We ran r2SCAN+rVV10 on the reaction Ga-O-H* + Ti(OMe)4 → Ga-O-Ti(OMe)3* + MeOH (next cycle's ligand exchange; following O-H* + GaMe3 → O-GaMe2* + CH4 and then O-GaMe2* + H2O → O-GaMe(OH)* + CH4 and then O-GaMe(OH)* + H2O → O-Ga(OH)2* + CH4; the grafted Ga is bonded to one O and one OH of the surface) on α-cristobalite SiO2(101) slab with 4.9 single Si–OH groups per square nanometer of surface (1.63 nm² cell) (remark: the reference surface relaxed to a lower form; the starting fragment isn't quite the equation's; so low a frequency is only rough) and found that its lower bound on the transition state's imaginary frequency is 74 cm-1.